Simulation summary

Within PBEsol, tetragonal (P42/nmc) HfO2 with Nd on 18.8% of the cation sites and compensating vacancies on 4.69% of the O sites (stress-free, one quasi-random Hf26Nd6O61 cell) (remark: not checked against measurements; the tetragonal cell is distorted, and is tetragonal only on average; nearer to cubic than to tetragonal) is found to have a min(a_pc, b_pc, c_pc) of 5.141 Å, a second-longest pseudocubic lattice parameter of 5.152 Å and a longest pseudocubic lattice parameter of 5.169 Å.

Within LAK on r2SCAN geometries, an O atom (bonded to 3 Ga; 3.62 Å from the defect) at interstitial H (charge -1; as a hydroxyl; nearest metals Ga at 2.5 Å, Ga at 2.5 Å, Ga at 2.6 Å, Ga at 2.7 Å and Ga at 2.7 Å) in glassy Ga2O3 (remark: such values missed their lab check; a learned potential made the glass; metals trap two of the electrons, and in HSE06 such forms are almost never as stable as charge +1; includes a lasting rearrangement of the glass) is found to have a ¹⁷O quadrupolar coupling constant C_Q of 5.24 MHz.